HfPt2Au in P4/mmm by GAM => volume 17.4 Å³ per atom
SbNbO4 in Cmc21, +0.8% biaxial strain in the (001) plane by HSE06 => calculated smallest direct gap 3.598 eV, energy relative to the unstrained cell 1.259 meV/atom, mean in-plane stress, positive in tension 1.777 GPa [observed: unstrained SbNbO4 (Pna21): band gap = 3.1 eV (powder)]
AlGa$_2$Te$_3$ in No. 12, +1.2% uniaxial strain along [010] by rVV10 => energy relative to the unstrained cell 0.741 meV/atom, uniaxial stress, positive in tension 0.619 GPa
AlGaN$_2$ in No. 166, at 6 GPa by PBEsol (remark: without LO-TO splitting) => highest zone-center phonon frequency 705 cm⁻¹